Mg2ZnO3 (P-3m1, #164); AM05+U; lowest zone-center optical phonon frequency (negative if imaginary): 143.7 cm^-1; ε∞ (isotropic average): 3.572; static refractive index n(0) averaged over directions: 1.890; signed birefringence (nε − nω): -0.019
InSbSe2Te (R3m); PBE+D3(BJ); lowest zone-center optical phonon frequency (negative if imaginary): 44.66 cm^-1
MgCdCl4, sheet; GGA-PBEsol; lowest zone-center optical phonon frequency (negative if imaginary): 73.61 cm^-1
NiSi2 (Fm-3m, #225), (001) biaxial strain, ε∥ = +3%, ε⊥ = 0; GFN1-xTB (tight binding); lowest zone-center optical phonon frequency (negative if imaginary): 117.1 cm^-1
BaSrZr2O6 (Amm2, #38); SevenNet-l3i5+D3(BJ) (machine-learned potential); lowest zone-center optical phonon frequency (negative if imaginary): -32.44 cm^-1
TiWO5 (Amm2, #38); MACE-MPA-0 (machine-learned potential); lowest zone-center optical phonon frequency (negative if imaginary): -364.4 cm^-1
RbCaBr2I (Pmma, #51), at the lattice parameters of CsCaBr2I; MACE-MPA-0 (machine-learned potential); lowest zone-center optical phonon frequency (negative if imaginary): -29.77 cm^-1
CaSnHf2O6 (P4/mmm, #123); GGA-PBEsol; lowest zone-center optical phonon frequency (negative if imaginary): -166.4 cm^-1; ε∞ (isotropic average): 5.804; static refractive index n(0) averaged over directions: 2.409; signed birefringence (nε − nω): -0.077
CdHg2Zn2Te5 (Imm2, #44), +2.25% [100] uniaxial strain, lateral dimensions fixed; r2SCAN meta-GGA; lowest zone-center optical phonon frequency (negative if imaginary): 16.63 cm^-1
hexagonal-diamond Ge (P63/mmc, #194); DFT-LDA; lowest zone-center optical phonon frequency (negative if imaginary): 53.94 cm^-1
calcite-type AlBO3 (R-3c, #167), (0001) biaxial strain, ε∥ = +3%, ε⊥ = 0; GGA-PBEsol; lowest zone-center optical phonon frequency (negative if imaginary): 295.1 cm^-1; ε∞ (isotropic average): 3.296; static refractive index n(0) averaged over directions: 1.815; signed birefringence (nε − nω): -0.104
Tl3ClBr2 (P-6m2, #187), -2.4% isotropic strain within the (0001) plane; PET-MAD-S 1.6 (machine-learned potential); lowest zone-center optical phonon frequency (negative if imaginary): 26.93 cm^-1
SnBiSbS4 (R3m, #160); DFT-LDA; lowest zone-center optical phonon frequency (negative if imaginary): 39.38 cm^-1
ZrMoSi4 (F222, #22); MACE-MPA-0 (machine-learned potential); lowest zone-center optical phonon frequency (negative if imaginary): 139.9 cm^-1
ZrTi3O8 (P2/m, #10); GGA-PBE; lowest zone-center optical phonon frequency (negative if imaginary): -165.0 cm^-1
YPdGaO4 (I4mm, #107); MACE-MPA-0 (machine-learned potential); lowest zone-center optical phonon frequency (negative if imaginary): 82.90 cm^-1
ZnGeN2 (P3m1), on the lattice of ZnSiN2; SevenNet-l3i5 (machine-learned potential); lowest zone-center optical phonon frequency (negative if imaginary): 103.3 cm^-1
TaRuCN (R3m); SevenNet-l3i5 (machine-learned potential); lowest zone-center optical phonon frequency (negative if imaginary): 81.06 cm^-1
AlBP2 (P-4m2, #115); r2SCAN meta-GGA; lowest zone-center optical phonon frequency (negative if imaginary): 204.5 cm^-1
stannite CuZn2GaS4; GGA-PBEsol; lowest zone-center optical phonon frequency (negative if imaginary): 86.17 cm^-1
SnSSe (P-3m1, #164), +1% isotropic strain within the (0001) plane; PET-MAD-S 1.6+D3(BJ) (machine-learned potential); lowest zone-center optical phonon frequency (negative if imaginary): 26.31 cm^-1
WSSe, sheet, -1% biaxial strain in its plane; GFN1-xTB (tight binding); lowest zone-center optical phonon frequency (negative if imaginary): 214.6 cm^-1
PbZnS2 (P63mc, #186); r2SCAN+rVV10; lowest zone-center optical phonon frequency (negative if imaginary): 23.86 cm^-1
Li2ZnAl (Fm-3m, #225); GGA-PBE; lowest zone-center optical phonon frequency (negative if imaginary): 130.9 cm^-1
LiCuSi2 (Cmcm, #63); MACE-MPA-0 (machine-learned potential); lowest zone-center optical phonon frequency (negative if imaginary): 79.99 cm^-1
WPt3 (I4/mmm, #139), -2.25% isotropic strain within the (001) plane; GGA-PBE; lowest zone-center optical phonon frequency (negative if imaginary): 108.6 cm^-1
AgCuBr2 (P-4m2, #115); PET-MAD-S 1.6+D3(BJ) (machine-learned potential); lowest zone-center optical phonon frequency (negative if imaginary): -55.51 cm^-1
Pb2HfTiO6 (Amm2, #38); GGA-PBEsol; lowest zone-center optical phonon frequency (negative if imaginary): 19.23 cm^-1
NbSi2C3 (P3m1, #156); PET-MAD-S 1.6 (machine-learned potential); lowest zone-center optical phonon frequency (negative if imaginary): 77.76 cm^-1
hexagonal diamond Sn; GFN1-xTB (tight binding); lowest zone-center optical phonon frequency (negative if imaginary): 22.19 cm^-1
Sc3In2AlN6 (Cm, #8); SevenNet-l3i5+D3(BJ) (machine-learned potential); lowest zone-center optical phonon frequency (negative if imaginary): 100.7 cm^-1
In2GaAs2P5 (R3m); PET-OMat-S (machine-learned potential); lowest zone-center optical phonon frequency (negative if imaginary): 42.64 cm^-1